Calculated properties

amorphous In-Ga-Zn oxide (In:Ga:Zn = 1:3:2), O atom (bonded to 2 Ga and 1 Zn; 2.80 Å from the defect) at an O vacancy holding one H (charge -1; as H on metal; the missing O was bonded to 1 In and 2 Ga; nearest metals Ga at 1.8 Å, Ga at 2.0 Å, Ga at 2.8 Å, In at 3.0 Å and Zn at 3.3 Å) by HSE06 on r2SCAN geometries (remark: such values missed their lab check; a learned potential made the glass; metals trap two of the electrons, and in HSE06 such forms are almost never as stable as charge +1; includes a lasting rearrangement of the glass) → C_Q(¹⁷O) 4.08 MHz